| formula | case | theory | remark | result |
|---|---|---|---|---|
| cluster of 5 Au atoms on the bare TiN(100) surface | lowest form found, unreacted with the surface | RPBE | the same calculation in r2SCAN+rVV10 missed its lab check; a larger cell may hold a lower, longer shape | cluster binding energy per atom vs. separated adatoms on the surface (positive = bound) 0.09 eV; single-atom removal energy, referenced to an isolated adatom on the surface 0.11 eV; ΔE per atom relative to bulk metal 0.30 eV; E_bind per atom, free-atom reference (positive = stable) 2.16 eV; fragmentation energy, N → 3 + 2 atoms, both fragments adsorbed 0.76 eV |
| 2-atom Pt cluster on Ru(0001), with a full layer of H in fcc hollows | lowest form found, including any reaction with the surface | PBEsol | the same calculation in r2SCAN+rVV10 missed its lab check; it reacts with the surface, and a lower structure may well be missing | cluster binding energy per atom vs. separated adatoms on the surface (positive = bound) 0.71 eV; ΔE per atom relative to bulk metal 0.87 eV |